Calculated properties

## surface reaction Mo(N(CH₃)₂)4(ads) → Mo(CH₃NCH₂)(N(CH₃)₂)3(ads) + H(ads) on Mo(110) at a preadsorbed O coverage of 11.4 nm⁻², 1.75 nm² cell
RPBE//rev-vdW-DF2 results
remark: the layer has a lower arrangement that the search missed; any barrier to entering the layer is left out
ETS relative to the gas-phase reactant: 1.26 eV

## reaction Ir(MeCp)(chd)* → Ir(cyclo[CH2CHCHCHCHCH])(MeCp)* + H* on Ir(111) precovered with 1.2 (MeCp) per nm², 1.61 nm² cell, chd: 1,3-cyclohexadiene
RPBE//rev-vdW-DF2 results
remark: any barrier to entering the layer is left out
ETS relative to the gas-phase reactant: 1.39 eV

## the reaction Rh(acac)(cod)* → Rh(acac)* + cod* on Rh(111) precovered with 10.2 Si per nm², 1.57 nm² cell, acac: acetylacetonate, cod: 1,5-cyclooctadiene
RPBE//rev-vdW-DF2 results
remark: the barrier may be far too high, as the path may not begin at the reactant's lowest pose; the surface itself rearranges; only an estimate, as no saddle converged
ETS relative to the gas-phase reactant: 0.42 eV

## reaction Ru(EtCp)2* → Ru(EtCp)* + (EtCp)* on Ru(0001)
RPBE//rev-vdW-DF2 results
remark: the path may rise further; only an estimate, as no saddle converged
ETS relative to the gas-phase reactant: 2.59 eV

## reaction Al(acac)Cl2* → Al(acac)Cl* + Cl* on Al-terminated θ-CuAl2(001), acac: acetylacetonate
RPBE//rev-vdW-DF2 results
ETS relative to the gas-phase reactant: -0.17 eV

## reaction Si2H6* → 2 SiH3* on Si-terminated tetragonal MoSi2(112) precovered with 16.9 Si per nm², 1.24 nm² cell
RPBE//rev-vdW-DF2 results
remark: the layer has a lower arrangement that the search missed; the surface itself rearranges; counts from the reactant's rearranged layer
ETS relative to the gas-phase reactant: 1.20 eV
coverage-induced shift of the transition-state energy from its clean-surface value, both relative to the gas phase: 0.26 eV

## SiF₃N(CH₃)₂* → N(CH₃)₂* + SiF₃* on Si-terminated C54-TiSi₂(111)
RPBE//rev-vdW-DF2 results
remark: the barrier may be too low, as DFT didn't follow the whole path; DFT didn't follow the whole path
ETS relative to the gas-phase reactant: 1.16 eV

## the reaction Ti(C6H6)2* → Ti(C6H6)* + C6H6* on Al-terminated γ-TiAl(110)
RPBE//rev-vdW-DF2 results
remark: may include the slab's own magnetism; the saddle is mainly another motion than the bond's breaking
ETS relative to the gas-phase reactant: 1.42 eV

## *AlH(CH₃)₂ → *Al(CH₃)₂ + *H on the Al/Ir-terminated IrAl(110) facet
rev-vdW-DF2 results
remark: this method missed its lab check; it probably has a faster way to split
ETS relative to the gas-phase reactant: -2.55 eV